{"compound": "Mg3HfNi8", "space_group": "Cm", "system": "neutral Ni-on-Mg antisite (next to 3 Hf, 1 Mg and 12 Ni), 36-atom cell, from the pure elements", "method": "BEEF-vdW", "remark": "doubtful: it includes the strain energy of another functional's geometry", "energy of formation [eV]": 0.30}
{"compound": "LaCu7O12", "space_group": "Im-3", "system": "neutral La-on-Cu antisite (6-fold site), 40-atom cell, from the pure elements", "method": "SOGGA11", "remark": "doubtful: it includes the strain energy of another functional's geometry", "energy of formation [eV]": -3.58}
{"compound": "hexagonal Sc₄C₂SbP", "space_group": "P-6m2, #187", "system": "neutral antimony interstitial, pure-element reservoirs, 32-atom supercell", "method": "DFT-LDA", "remark": "doubtful: it includes the strain energy of another functional's geometry", "energy of formation [eV]": 0.55}
{"compound": "rhombohedral Ir₃Al₄", "space_group": "R-3m, #166", "system": "neutral aluminum antisite on the iridium site (11-fold site), 28-atom host supercell, Al-rich regime", "method": "HSE06 hybrid DFT", "remark": "doubtful: it includes the strain energy of another functional's geometry", "energy of formation [eV]": -1.55}
{"compound": "monoclinic Y₄ScSe₇", "space_group": "Cm, #8", "system": "neutral scandium antisite on the yttrium site (site 3 of 4), pure-element reservoirs, 36-atom supercell", "method": "vdW-DF2", "remark": "doubtful: it includes the strain energy of another functional's geometry", "energy of formation [eV]": 0.73}
{"compound": "orthorhombic TiMoNi₂Al₄", "space_group": "Pmm2, #25", "system": "neutral aluminum vacancy (next to 4 Al, 2 Mo, 6 Ni and 2 Ti), pure-element reservoirs, 32-atom supercell", "method": "MACE-MPA-0 (machine-learned potential)", "energy of formation [eV]": 2.69}
{"compound": "Ir4Pt5", "space_group": "I4/mmm", "system": "neutral Pt vacancy (next to 6 Ir and 6 Pt), 27-atom cell, Ir-rich", "method": "PET-MAD-S 1.6 (machine-learned potential)", "energy of formation [eV]": 1.15}
{"compound": "orthorhombic Co₃NiSi₂", "space_group": "Pmn2₁, #31", "system": "neutral cobalt antisite on the silicon site (next to 7 Co and 3 Ni), pure-element reservoirs, 24-atom supercell", "method": "r2SCAN meta-GGA", "energy of formation [eV]": 1.52}
{"compound": "HfWN", "space_group": "P3m1", "system": "neutral Hf vacancy, 27-atom cell, from the pure elements", "method": "r2SCAN meta-GGA", "energy of formation [eV]": 2.93}
{"compound": "monoclinic ordered InP₀.₅Sb₀.₅", "space_group": "Pm, #6", "system": "neutral indium antisite on the phosphorus site (site 2 of 3), pure-element reservoirs, 24-atom supercell", "method": "r2SCAN meta-GGA", "remark": "doubtful", "energy of formation [eV]": 1.90}
{"compound": "tetragonal ordered W₀.₅Mo₀.₅Ge₀.₂₅Si₁.₇₅", "space_group": "P4mm, #99", "system": "neutral tungsten antisite on the molybdenum site (next to 1 Ge and 9 Si), pure-element reservoirs, 48-atom supercell", "method": "DFT (PBEsol)", "energy of formation [eV]": 0.49}
{"compound": "orthorhombic ordered Cs₀.₅Rb₀.₅H", "space_group": "Cmmm, #65", "system": "neutral rubidium vacancy, in-plane strain: +1.2% biaxial, plane: (110), cell size: 32 atoms, μi = μi(pure element)", "method": "LAK", "remark": "doubtful: it includes the strain energy of another functional's geometry", "energy of formation [eV]": 2.67}